{"compound": "diffusion of the pair of substitutional Cl and a vacancy on Cu sites along the (112)[1-10] symmetric tilt grain boundary in θ-CuAl2", "method": "DFT (PBEsol)", "remark": "not checked against measurements; a path might leave an antisite behind; the defect's lowest form includes an antisite, and might come apart; a lower path may exist", "lowest-direction migration energy relative to bulk [eV]": 1.18, "migration barrier in the easiest direction minus the bulk's, plus the segregation energy [eV]": -0.19}
{"compound": "diffusion of the pair of substitutional P and a vacancy on Ti sites along the (113) twin boundary in C54 TiSi2", "system": "with a the shortest axis and c the longest", "method": "DFT (r2SCAN)", "remark": "not checked against measurements; a path might leave an antisite behind; may depend on the cell's width; the defect's lowest form includes an antisite, and might come apart; a lower path may exist", "lowest-direction migration energy relative to bulk [eV]": 1.24, "migration barrier in the easiest direction minus the bulk's, plus the segregation energy [eV]": -3.33}
{"compound": "diffusion of the pair of substitutional Al and a vacancy on Ta sites along the (11-21) twin boundary in WC-type TaN", "method": "DFT (r2SCAN)", "remark": "not checked against measurements; not relaxed in its magnetic state", "lowest-direction migration energy relative to bulk [eV]": -0.27, "migration barrier in the easiest direction minus the bulk's, plus the segregation energy [eV]": -2.44}